NbC (P-6m2, No. 187), ε_[0001] = -0.8%, uniaxial by SCAN -> calculated energy band gap 0.00 eV; vs observed: unstrained NbC (phase not stated): band gap = 0 eV (a metal, no gap)
InAl4As4Sb (I-4m2, No. 119), under 8 GPa by DSH -> calculated energy band gap 1.84 eV
TlSrF3 (Pm-3m) by HSE06 (remark: doubtful: two programs disagree under PBEsol) -> calculated energy band gap 5.89 eV
layered LiCrO2 (R-3m, No. 166), AFM stacking of FM (0001) layers by PBEsol -> calculated energy band gap 1.17 eV